Compound & Case & Functional & Remark & Potential energy relative to the slab at rest and the projectile at infinity [eV] \\
\hline
clean W(110) surface & one impact of a neutral 5 eV F atom, normal incidence, impact line 0.87 Å from a top W atom and 0.84 Å from another W atom 2.1 Å below the top, slab at 0 K, at peak force on the projectile & RPBE on r2SCAN geometries & not checked against measurements; one trajectory, not a mean & 3.12 \\
rearranged form of amorphous Si3N4 with NH2 and NH & one impact of a neutral 25 eV He atom, incident along the normal, on a line that passes 1.12 Å from N 4.2 Å below the top and 0.41 Å from Si 5.2 Å below the top, slab at 0 K, at the moment of the greatest force on the projectile & PBEsol on r2SCAN geometries & not checked against measurements; the pseudopotentials make the closest collision's repulsion too low; one trajectory, not a mean; a learned potential made the glass & 13.83 \\